HfOsAs (P-62m): calculated and measured properties

Band gap. In the lab it is 0 eV (C22 (Fe2P type), a metal, no gap). Calculations give 0.00 eV with HSE, 0.00 eV with r²SCAN, 0.00 eV with optB88-vdW, 0.00 eV with GGA-PBEsol and 0.00 eV with MS-B86bl.